First-principles data

YAuSi (P63mc), (11-20) surface, 6.4 Å film / MVS / calculated band gap: 0.00 eV
La2Ni2Au (1 1 0) (#65), thickness t = 11.3 Å / hybrid DFT (HSE06) / calculated band gap: 0.00 eV
NiCuAl (0 0 1) (#63), thickness t = 5.7 Å / HSE12s / calculated band gap: 0.00 eV
LaY5Al4 (#123) / BEEF-vdW / calculated band gap: 0.00 eV